Calculations on the H3O⁺-assisted cleavage of the Si–N bond of Si(NH2)2F-NHSiH3 (a Si3N4 model cluster) by HF in water (1 M pre-complexed etchant, +3 explicit H2O, associative route) with ωB97M-V/C-PCM//B3LYP-D4 (remark: this method missed its lab check; in ωB97M-V/SMD it lies below a neighboring minimum, so is no barrier from that side) yield a Gibbs energy of the third transition state relative to the separated reactants (H transfer, 25 °C) of -101.6 kJ/mol.
With ωB97M-V/C-PCM//B3LYP-D4, we obtain for the aqueous cleavage of the Si-O bond of Si(OSiH3)2(OH)-OH (a cluster model of SiO2) by HF2⁻ (3 further explicit waters, etchant at 1 mol/L, associative path) (remark: this method missed its lab check; in ωB97M-V/SMD it lies below a neighboring minimum, so is no barrier from that side) a Gibbs energy of the third transition state relative to the separated reactants (Si-O breaks, 25 °C) of 31.3 kJ/mol.
Calculations on the splitting of Al(OH)2(H2O)-NHAl(OH)2(H2O) (model cluster for AlN) at its Al–N bond by aqueous HF with two etchant molecules taking part (3 additional explicit water molecules, 1 M preassociated etchant, incoming ligand binds to the metal first) with PBE0-D3(BJ)/SMD//B3LYP-D4 (remark: this method missed its lab check; no saddle was found, so a constrained structure stands in for it; includes the metal's uptake of water; the metal may hold too few waters; forms with a further bridge, which can be much lower, were left out) yield a Gibbs energy of the third transition state relative to the separated reactants (Al-N breaks, 25 °C) of -31.1 kJ/mol.
Calculations on H3PO4-facilitated water attack on cluster-modeled SiO2 (Si(OH)F2-OSi(OH)3) with Si-O bond rupture in an aqueous medium (associative pathway, 3 additional explicit waters, etchant concentration 1 mol/L) with ωB97M-V/SMD//B3LYP-D4 (remark: this method missed its lab check; in ωB97M-V/SMD it lies below a neighboring minimum, so is no barrier from that side) yield a Gibbs energy of the third transition state relative to the separated reactants (H transfer, 25 °C) of 44.1 kJ/mol.
With ωB97M-V/SMD//B3LYP-D4, we obtain for the aqueous cleavage of the Ga-As bond of Ga(OH)2(H2O)-AsH2 (a cluster model of GaAs) by H3PO4 (no further explicit waters, etchant at 1 mol/L, a path on which the metal first binds the new group) (remark: this method missed its lab check; no saddle was found, so a constrained structure stands in for it; includes the metal's uptake of water; the metal may hold too few waters) a Gibbs energy of the third transition state relative to the separated reactants (Ga-As breaks, 25 °C) of -8.5 kJ/mol.
With DLPNO-CCSD(T)/CBS//B3LYP-D4 plus ωB97M-V/SMD solvation, we obtain for Si-Si scission by OH⁻(aq) (Si model cluster: SiH2(SiH3)-SiH3) (associative pathway, 3 additional explicit waters, etchant concentration 1 mol/L) (remark: this method missed its lab check; in ωB97M-V/SMD it lies below a neighboring minimum, so is no barrier from that side) a Gibbs energy of the third transition state relative to the separated reactants (H transfer, 25 °C) of 41.3 kJ/mol.
Calculations on the aqueous cleavage of the Si-Sn bond of SiH2(OH)-SnH3 (a cluster model of SiGeSn) by HF2⁻ (3 further explicit waters, etchant at 1 mol/L, direct path with no adduct) with LC-ωPBE-D3(BJ)/SMD//B3LYP-D4 (remark: this method missed its lab check; in ωB97M-V/SMD it lies below a neighboring minimum, so is no barrier from that side) yield a Gibbs energy of the third transition state relative to the separated reactants (H transfer, 25 °C) of 13.8 kJ/mol.
With ωB97M-V/SMD//B3LYP-D4, we obtain for the aqueous Si(SiH3)2(OH)-GeH3 + HF reaction (Si–Ge cleavage, SiGe cluster model) (associative pathway, 3 additional explicit waters, etchant concentration 1 mol/L) (remark: this method missed its lab check; in ωB97M-V/SMD it lies below a neighboring minimum, so is no barrier from that side) a Gibbs energy of the third transition state relative to the separated reactants (2 H transfers, 25 °C) of 60.9 kJ/mol.
Calculations on the aqueous cleavage of the Si-Ge bond of Si(OSiH3)3-GeH3 (a cluster model of SiGe under its native oxide) by water (neat H₂O, associative path, 3 added explicit H₂O) with ωB97M-V/SMD//B3LYP-D4 (remark: this method missed its lab check; in ωB97M-V/SMD it lies below a neighboring minimum, so is no barrier from that side) yield a Gibbs energy of the third transition state relative to the separated reactants (H transfer, 25 °C) of 46.0 kJ/mol.
Calculations on the splitting of the silicon–hydrogen bond of Si(GeH3)2(OH)–H (a cluster mimicking SiGe) by the OH⁻ anion in water (associative pathway, 3 additional explicit waters, etchant concentration 1 mol/L) with PBE0-D3(BJ)/SMD//B3LYP-D4 (remark: this method missed its lab check; in ωB97M-V/SMD it lies below a neighboring minimum, so is no barrier from that side) yield a Gibbs energy of the third transition state relative to the separated reactants (H transfer, 25 °C) of 18.6 kJ/mol.
Calculations on the aqueous cleavage of the Si-H bond of Si(OH)2F-H by OH⁻ (3 further explicit waters, etchant at 1 mol/L, associative path) with ωB97M-V/C-PCM//B3LYP-D4 (remark: this method missed its lab check; in ωB97M-V/SMD it lies below a neighboring minimum, so is no barrier from that side) yield a Gibbs energy of the third transition state relative to the separated reactants (H transfer, 25 °C) of -7.8 kJ/mol.
Calculations on the aqueous cleavage of the Ga-As bond of GaCl2(H2O)-AsH2 (a cluster model of GaAs) by HF (3 further explicit waters, etchant at 1 mol/L, a path on which the metal first binds the new group) with ωB97M-V/SMD//B3LYP-D4 (remark: this method missed its lab check; in ωB97M-V/SMD it lies below a neighboring minimum, so is no barrier from that side; includes the metal's uptake of water; the metal may hold too few waters) yield a Gibbs energy of the third transition state relative to the separated reactants (Ga-As breaks, 25 °C) of 6.0 kJ/mol.
With ωB97M-V/SMD//B3LYP-D4, we obtain for the Si-N cleavage reaction in silicon nitride wet etching by aqueous OH⁻ (model cluster Si(NHSiH3)2(OH)-NHSiH3) (associative pathway, 3 additional explicit waters, etchant concentration 1 mol/L) (remark: this method missed its lab check; in ωB97M-V/SMD it lies below a neighboring minimum, so is no barrier from that side) a Gibbs energy of the third transition state relative to the separated reactants (Si-N breaks, 25 °C) of 44.6 kJ/mol.
With LC-ωPBE-D3(BJ)/SMD//B3LYP-D4, we obtain for HF-facilitated water attack on cluster-modeled SiO2 (Si(OSiH3)(OH)2-OSiH3) with Si-O bond rupture in an aqueous medium (associative pathway, 3 additional explicit waters, etchant concentration 1 mol/L) (remark: this method missed its lab check; in ωB97M-V/SMD it lies below a neighboring minimum, so is no barrier from that side) a Gibbs energy of the third transition state relative to the separated reactants (Si-O breaks, 25 °C) of 89.0 kJ/mol.
Calculations on the Si-N cleavage reaction in silicon nitride wet etching by aqueous NH2O⁻ (model cluster Si(OH)3-NHSiH3) (associative pathway, 3 additional explicit waters, etchant concentration 1 mol/L) with LC-ωPBE-D3(BJ)/SMD//B3LYP-D4 (remark: this method missed its lab check; in ωB97M-V/SMD it lies below a neighboring minimum, so is no barrier from that side) yield a Gibbs energy of the third transition state relative to the separated reactants (Si-N breaks and H transfer, 25 °C) of 31.5 kJ/mol.
Calculations on the aqueous Si(OH)3-OSi(OH)3 + H2SO4 reaction (Si–O cleavage, SiO2 cluster model) (1 M pre-complexed etchant, +3 explicit H2O, associative route) with r2SCAN-D4/SMD//B3LYP-D4 (remark: this method missed its lab check; in ωB97M-V/SMD it lies below a neighboring minimum, so is no barrier from that side) yield a Gibbs energy of the third transition state relative to the separated reactants (Si-O breaks, 25 °C) of 54.8 kJ/mol.
With r2SCAN-D4/SMD//B3LYP-D4, we obtain for the aqueous cleavage of the Si-N bond of Si(NH2)F2-NH2 (a cluster model of silicon nitride) by acid hydrolysis with H3O⁺ (3 further explicit waters, etchant at 1 mol/L, associative path) (remark: this method missed its lab check; in ωB97M-V/SMD it lies below a neighboring minimum, so is no barrier from that side) a Gibbs energy of the third transition state relative to the separated reactants (H transfer, 25 °C) of -42.3 kJ/mol.
With ωB97M-V/SMD//B3LYP-D4, we obtain for the O–O-preserving pathway for Ta–N cleavage by H2O2(aq) in a TaO(OH)2-NHTaO(OH)2 cluster representing the oxidized surface of tantalum nitride (3 added explicit waters, c(etchant) = 1 mol/L, via initial addition of the new group to the metal) (remark: this method missed its lab check; no saddle was found, so a constrained structure stands in for it; includes the metal's uptake of water; the metal may hold too few waters; forms with a further bridge, which can be much lower, were left out) a Gibbs energy of the third transition state relative to the separated reactants (Ta-N breaks, 25 °C) of -61.4 kJ/mol.
Calculations on the aqueous cleavage of the Si-H bond of Si(AsH2)(SiH3)(OH)-H (a cluster model of silicon with arsenic) by F⁻ (3 further explicit waters, etchant at 1 mol/L, associative path) with ωB97M-V/C-PCM//B3LYP-D4 (remark: this method missed its lab check; in ωB97M-V/SMD it lies below a neighboring minimum, so is no barrier from that side) yield a Gibbs energy of the third transition state relative to the separated reactants (H transfer, 25 °C) of 61.6 kJ/mol.
With ωB97M-V/C-PCM//B3LYP-D4, we obtain for the aqueous cleavage of the Si-O bond of SiF3-OSi(OSiH3)3 (a cluster model of SiO2) by HF2⁻ (3 further explicit waters, etchant at 1 mol/L, associative path) (remark: this method missed its lab check; in ωB97M-V/SMD it lies below a neighboring minimum, so is no barrier from that side) a Gibbs energy of the third transition state relative to the separated reactants (H transfer, 25 °C) of -38.2 kJ/mol.
With ωB97M-V/C-PCM//B3LYP-D4, we obtain for Ge-Si bond breaking by OH⁻(aq) in SiGe modeled as a GeHF2-SiH3 cluster (associative pathway, 3 additional explicit waters, etchant concentration 1 mol/L) (remark: this method missed its lab check; in ωB97M-V/SMD it lies below a neighboring minimum, so is no barrier from that side) a Gibbs energy of the third transition state relative to the separated reactants (H transfer, 25 °C) of 73.5 kJ/mol.
With DLPNO-CCSD(T)/CBS//B3LYP-D4 plus ωB97M-V/SMD solvation, we obtain for the aqueous cleavage of the Si-N bond of SiH3-NHSiH3 (a cluster model of hydrogen-rich nitride or polysilazane) by F⁻ (associative pathway, 3 additional explicit waters, etchant concentration 1 mol/L) (remark: this method missed its lab check; no saddle was found, so a constrained structure stands in for it) a Gibbs energy of the third transition state relative to the separated reactants (Si-N breaks, 25 °C) of 77.2 kJ/mol.
Calculations on water-induced Si–Ge bond scission in aqueous Si(GeH3)F2-GeH3 (a molecular model of SiGe) (neat H₂O, associative path, 3 added explicit H₂O) with ωB97M-V/C-PCM//B3LYP-D4 (remark: this method missed its lab check; in ωB97M-V/SMD it lies below a neighboring minimum, so is no barrier from that side) yield a Gibbs energy of the third transition state relative to the separated reactants (2 H transfers, 25 °C) of 50.9 kJ/mol.
Calculations on Si-O bond breaking by H2F3⁻(aq) in SiO2 modeled as a SiF3-OSiH3 cluster (associative pathway, 3 additional explicit waters, etchant concentration 1 mol/L) with ωB97M-V/C-PCM//B3LYP-D4 (remark: this method missed its lab check; in ωB97M-V/SMD it lies below a neighboring minimum, so is no barrier from that side) yield a Gibbs energy of the third transition state relative to the separated reactants (H transfer, 25 °C) of -26.9 kJ/mol.
Calculations on the aqueous cleavage of the Si-O bond of SiF3-OSi(OH)3 (a cluster model of SiO2) by HF2⁻ (3 further explicit waters, etchant at 1 mol/L, associative path) with PBE0-D3(BJ)/SMD//B3LYP-D4 (remark: this method missed its lab check; in ωB97M-V/SMD it lies below a neighboring minimum, so is no barrier from that side) yield a Gibbs energy of the third transition state relative to the separated reactants (H transfer, 25 °C) of -35.8 kJ/mol.
With r2SCAN-D4/SMD//B3LYP-D4, we obtain for HF-facilitated water attack on cluster-modeled SiO2 (SiF3-OSiH3) with Si-O bond rupture in an aqueous medium (associative pathway, 3 additional explicit waters, etchant concentration 1 mol/L) (remark: this method missed its lab check; in ωB97M-V/SMD it lies below a neighboring minimum, so is no barrier from that side) a Gibbs energy of the third transition state relative to the separated reactants (2 H transfers, 25 °C) of 23.2 kJ/mol.
Calculations on NH4⁺-assisted Zr–O cleavage by aqueous HF2⁻ in the Zr(OH)3-OZr(OH)3 model of ZrO2 (3 additional explicit water molecules, 1 M preassociated etchant, incoming ligand binds to the metal first) with PBE0-D3(BJ)/SMD//B3LYP-D4 (remark: this method missed its lab check; in ωB97M-V/SMD it lies below a neighboring minimum, so is no barrier from that side; includes the metal's uptake of water; the metal may hold too few waters; forms with a further bridge, which can be much lower, were left out) yield a Gibbs energy of the third transition state relative to the separated reactants (Zr-F forms, 25 °C) of -66.3 kJ/mol and a Gibbs energy of the fourth transition state relative to the separated reactants (Zr-O breaks, 25 °C) of -81.5 kJ/mol.
Calculations on the aqueous cleavage of the Ga-O bond of Ga(OH)2(H2O)-OZn(OH)(H2O)2 (a cluster model of an oxide of In, Ga, Zn or Sn, such as IGZO or ITO) by oxalic acid (3 added explicit waters, c(etchant) = 1 mol/L, via initial addition of the new group to the metal) with PBE0-D3(BJ)/SMD//B3LYP-D4 (remark: this method missed its lab check; in ωB97M-V/SMD it lies below a neighboring minimum, so is no barrier from that side; includes the metal's uptake of water; the metal may hold too few waters; forms with a further bridge, which can be much lower, were left out) yield a Gibbs energy of the third transition state relative to the separated reactants (H transfer, 25 °C) of -50.1 kJ/mol.
With PBE0-D3(BJ)/SMD//B3LYP-D4, we obtain for the Si-N cleavage reaction in silicon nitride wet etching by aqueous NH2O⁻ (model cluster Si(NH2)3-NHSiH3) (associative pathway, 3 additional explicit waters, etchant concentration 1 mol/L) (remark: this method missed its lab check; in ωB97M-V/SMD it lies below a neighboring minimum, so is no barrier from that side) a Gibbs energy of the third transition state relative to the separated reactants (Si-N breaks, 25 °C) of 58.2 kJ/mol.
With PBE0-D3(BJ)/SMD//B3LYP-D4, we obtain for the oxidative attack of aqueous H2O2, together with NH3, on the Ge–Si bond of the SiGe model cluster GeH2(SiH3)-SiH3 (+3 explicit H2O, [preassociated etchant] = 1 M, stepwise oxidation) (remark: this method missed its lab check; the vibrations don't confirm a saddle) a Gibbs energy of the third transition state relative to the separated reactants (Ge-O forms, O-O breaks and 2 H transfers, 25 °C) of 85.0 kJ/mol.
With ωB97M-V/C-PCM//B3LYP-D4, we obtain for the Si–Si oxidation reaction between the HO2⁻ anion and the SiHF2–SiH3 molecular cluster model of silicon in water (stepwise oxidation mechanism, 3 additional explicit waters, etchant concentration 1 mol/L) (remark: this method missed its lab check; the vibrations don't confirm a saddle) a Gibbs energy of the third transition state relative to the separated reactants (Si-O forms and Si-O breaks, 25 °C) of 7.5 kJ/mol.
Calculations on the aqueous cleavage of the Ga-O bond of Ga(OH)2(H2O)-OIn(OH)2(H2O) (a cluster model of an oxide of In, Ga, Zn or Sn, such as IGZO or ITO) by HF2⁻ (3 added explicit waters, c(etchant) = 1 mol/L, via initial addition of the new group to the metal) with PBE0-D3(BJ)/SMD//B3LYP-D4 (remark: this method missed its lab check; no saddle was found, so a constrained structure stands in for it; includes the metal's uptake of water; the metal may hold too few waters; forms with a further bridge, which can be much lower, were left out) yield a Gibbs energy of the third transition state relative to the separated reactants (Ga-O breaks, 25 °C) of -27.5 kJ/mol.